Computed values

| Compound | System | Theory | Remark | Result |
|---|---|---|---|---|
| reaction Cu(P(CH3)3)(acac)* → Cu(P(CH3)3)* + acac* on Al-terminated θ-CuAl2(001) precovered with 16.4 H per nm² | 1.83 nm² cell, acac: acetylacetonate | harmonic transition-state theory on RPBE//rev-vdW-DF2 | the surface itself rearranges; a bond is so stretched that an adsorbate may be little more than its pieces; the layer rearranges into a higher form than its reference, and a lower one may exist; an adsorbed state may be short-lived; it may split as it lands; may include a further rebuilding of the surface; may be too fast, as any rise to the separated fragments isn't counted; further bonds break past the saddle; the reactant is unbound in this method, so this means little | log10 of the forward rate constant in s⁻¹ (200 °C) 13.0; log10 of the forward rate constant in s⁻¹ (300 °C) 13.1; log10 of the forward rate constant in s⁻¹ (400 °C) 13.1 |
| oxygen vacancy near the interface of germanium (001) with SiO₂ | 1.7 Å into the amorphous SiO2 from interface 2, at a site bonded to 2 Si | HSE | one site in one model | net spin moment (charge state 0) 0.00 μB; shortest distance across the vacancy, Si-Si (charge state 0) 2.42 Å |
| an α-In2Se3-type monolayer of AlInSe3 (Se-Al-Se-In-Se from the bottom) | the polar form is the one with its fourfold metal below, in a form with the polarity reversed, on its own relaxed lattice | GGA-PBEsol | not checked against measurements | energy relative to the polar form -4.76 meV per 5-atom cell |
| ALD surface step MoO₂I₂* + B* → MoO₂I* + BI* on Mo(110) with 23.2 nm⁻² of preadsorbed B | 1.12 nm² cell | harmonic transition-state theory on RPBE//rev-vdW-DF2 | the path may rise further; only an estimate, as no saddle converged; may be too fast, as any rise to the separated fragments isn't counted | log10 of the forward rate constant in s⁻¹ (200 °C, per site at unit coverages) 4.7; log10 of the forward rate constant in s⁻¹ (300 °C, per site at unit coverages) 6.0; log10 of the forward rate constant in s⁻¹ (400 °C, per site at unit coverages) 7.0 |
| a shorted capacitor of tetragonal (P4mm) PbTiO3 (001) between Al(001) electrodes | 16 cation planes thick, ending in TiO2 below and PbO above, fcc Al strained to fit the film, abrupt single-domain model, at the top electrode | RPBE on r2SCAN+rVV10 geometries | the same calculation in r2SCAN+rVV10 missed its lab check; carriers spilled into the film in r2SCAN+rVV10, so barriers and fields reflect a pinned band edge, not the interface; an electrode reconstructed; sensitive to the k-mesh; includes any change in the interface's bonding | change in the electron barrier on polarization switching (pointing away from the electrode minus toward it) -0.02 eV |
| clean Ge(001)-2x1 | reaction SiH3CH3(g) → SiH3* + CH3* (dissociative adsorption; the two halves go to neighbouring atoms of two dimers in one row) at whichever two nearby dimer atoms give the lowest path (bare Ge and bare Ge), 2.56 nm² cell | r2SCAN+rVV10 | - | length of the new Si-Ge bond in the product 2.38 Å; length of the new C-Ge bond in the product 1.97 Å |
| a-In–Ga–Zn–O with cation ratio In:Ga:Zn = 3:1:2 | O atom (neighbours Zn at 1.92 Å (which has 4 O), In at 2.03 Å (5 O), In at 2.11 Å (6 O)), defect-free, quenched sample 6, 1 eV broadening, energy scale calibrated to ZnO's measured peak | r2SCAN with half a core hole | such values missed their lab check; a learned potential made the glass | onset of the O K-edge absorption (where the cross-section reaches 0.25 Mb) 531.34 eV; centroid of the O K-edge absorption (over 528 to 548 eV) 538.34 eV; peak energy of the O K-edge absorption (1st of 2 peaks) 533.3 eV; peak energy of the O K-edge absorption (2nd of 2 peaks) 537.5 eV |
| interface-adjacent H interstitial in the Si₃N₄/GaN(11̄00) heterostructure | 1.3 Å into the amorphous Si3N4 from interface 2, bonded to 1 N at charge +1, bonded to 1 Si at charge -1 | HSE | one site in one model; the H stays a proton, with its electrons on the stack's own atoms; its depth differs with its charge; this method missed its lab check | effective correlation energy U (charge 0) -2.68 eV |